Simulation summary

## hydroxylated (101) surface of α-cristobalite SiO₂, 4.9 OH nm⁻², all single silanols, reaction O-Ni(dmap)* + H2O → O-Ni(OH)* + Hdmap (co-reactant's ligand exchange; following O-H* + Ni(dmap)2 → O-Ni(dmap)* + Hdmap; the grafted Ni is bonded to one O of the surface; dmap = 1-dimethylamino-2-propoxo), slab model with a 1.63 nm² lateral cell
transition-state theory on r2SCAN+rVV10 results
remark: this method missed its lab check on barriers; a higher saddle may lie on the way; the products lie above the transition state; the reference surface isn't in its lowest form; the reference surface relaxed to a lower form
log rate (base 10, s⁻¹ per free site) with the gas at 1 Torr as the initial state, at 300 °C: 4.5
log rate (base 10, s⁻¹ per free site) with the gas at 1 Torr as the initial state, at 400 °C: 4.1
log10 k_ads→TS (k in s⁻¹) at 100 °C: 6.8
log10 k_ads→TS (k in s⁻¹) at 200 °C: 8.0
log10 k_ads→TS (k in s⁻¹) at 300 °C: 8.8
log10 k_ads→TS (k in s⁻¹) at 400 °C: 9.4